Q: What does DFT (r2SCAN) give for C36H34O4 (space group P-1)?
A: The r2SCAN gap without the coupling is 1.54 eV.

Task: estimate the DFT (r2SCAN) result for TiPd14Cu (space group P4/mmm).
Answer: mean Bader basin volume (Ti) 9.3 Å³, mean Bader basin volume (Pd) 15.3 Å³ and mean Bader basin volume (Cu) 11.2 Å³

Q: What does hybrid DFT (HSE06) give for ZnCoSi2O6 (space group Pbca)?
A: The sizes of the largest moments within atomic spheres (Co) is 2.58 μB.

Q: What does DFT (r2SCAN) give for Ca2Pd2Ga (space group Immm)?
A: The width of hyperbolic range is 0.00 eV and the mean interband ε2 from 800 to 2500 nm is 33.

Q: What does r2SCAN+U give for CoMnCr2O6 (space group R3)?
A: The electron mass (in the ab plane) is 7.5 m_e and the electron mass (along c) is 27 m_e.

Task: estimate the DFT (r2SCAN) result for SrCaZr2O6 (space group Cmmm).
Answer: bulk modulus 159 GPa

Q: What does DFT (r2SCAN) give for BaNb(PO4)2 (space group C2/m)?
A: The bulk over shear modulus is 1.89, the longitudinal sound speed is 5.24 km/s, the transverse sound speed is 2.92 km/s, the mean sound speed is 3.25 km/s, the Debye temperature is 396 K and the minimum lattice thermal conductivity is 1.0 W/(m K).

Task: estimate the DFT (r2SCAN) result for ScAg5Zn2 (space group Amm2).
Answer: resistivity times mean free path along worst axis 14.0 ×10⁻¹⁶ Ω m²

Q: What does DFT (r2SCAN) give for Ba2NdRuO6 (space group Fm-3m)?
A: The largest spin moment within a sphere without 4f moments is 1.59 μB.

Task: estimate the hybrid DFT (HSE06) result for Cs3Ag2CaCl9 (space group P-3m1).
Answer: computed band gap 0.00 eV

Task: estimate the r2SCAN+rVV10 result for Y5GaSe5 (space group C2/m).
Answer: bulk modulus 62 GPa

Q: What does DFT (r2SCAN) give for Mg2ZnInGa (space group P21/m)?
A: The electrons per atom (filled shells, Zn 3d) is 9.9, the band centre from the Fermi level (filled shells, Zn 3d) is -7.84 eV, the electrons per atom (filled shells, In 5s) is 1.5, the band centre from the Fermi level (filled shells, In 5s) is -5.53 eV, the electrons per atom (filled shells, In 5p) is 2.8 and the band centre from the Fermi level (filled shells, In 5p) is -2.58 eV.

Task: estimate the r2SCAN+rVV10 result for CsSnAs (space group C2/m).
Answer: band centre from the valence band top (filled shells, As 4s) -10.56 eV, electrons per atom (filled shells, As 4p) 4.0 and band centre from the valence band top (filled shells, As 4p) -2.43 eV

Task: estimate the DFT (r2SCAN) result for Pd6Cu5As (space group Immm).
Answer: electrons per atom (filled shells, As 4p) 3.4 and band centre from the Fermi level (filled shells, As 4p) -5.31 eV

Task: estimate the DFT (r2SCAN) result for ScMn2Al (space group P4mm).
Answer: mean Bader basin volume (Sc) 12.7 Å³, mean Bader basin volume (Mn) 17.0 Å³ and mean Bader basin volume (Al) 20.0 Å³

Q: What does DFT (r2SCAN) give for Ti2NiPtCu2Al2 (space group P-4m2)?
A: The colour CIELAB (L*) is 73, the colour CIELAB (a*) is 3, the colour CIELAB (b*) is 4 and the colour CIELAB (C*) is 5.

Task: estimate the r2SCAN+rVV10 result for La6P2OSe3 (space group C2/m).
Answer: elastic constant (C44) 77.3 GPa, elastic constant (C55) 39.9 GPa, elastic constant (C66) 32.8 GPa, elastic constant (C15) 20.8 GPa, elastic constant (C25) -12.6 GPa and elastic constant (C35) -10.4 GPa

Q: What does DFT (r2SCAN) give for VW4Mo4 (space group Fmmm)?
A: The elastic constant (C44) is 122 GPa, the elastic constant (C55) is 167 GPa and the elastic constant (C66) is 118 GPa.

Q: What does hybrid DFT (HSE06) give for TaO2Br (space group Cmcm)?
A: The computed least direct gap is 2.84 eV, the computed band gap with spin-orbit coupling is 2.75 eV and the computed least direct gap with spin-orbit coupling is 2.75 eV.

Q: What does DFT (r2SCAN) give for Au3Ga (space group Cmcm)?
A: The permittivity at 633 nm (ε1) is -17 and the permittivity at 633 nm (ε2) is 19.

Q: What does DFT (r2SCAN) give for B-Ta2O5?
A: The electron effective mass is 2.70 m_e.

Q: What does r2SCAN+rVV10 shifted to the HSE06 gap give for K6PdAs2 (space group R-3m)?
A: The refractive index at 589 nm (across c) is 2.48 and the refractive index at 589 nm (along c) is 2.68.

Task: estimate the DFT (r2SCAN) result for ScNi3Ge2 (space group P63/mmc).
Answer: electrons per atom (filled shells, Ge 4p) 3.2 and band centre from the Fermi level (filled shells, Ge 4p) -3.90 eV

Q: What does DFT (r2SCAN) give for Pt6GaSn (space group I-42m)?
A: The states at the Fermi level per eV per atom of its element (Pt 5d) is 0.64, the states at the Fermi level per eV per atom of its element (Ga 4s) is 0.049, the states at the Fermi level per eV per atom of its element (Ga 4p) is 0.037, the states at the Fermi level per eV per atom of its element (Sn 5s) is 0.023 and the states at the Fermi level per eV per atom of its element (Sn 5p) is 0.029.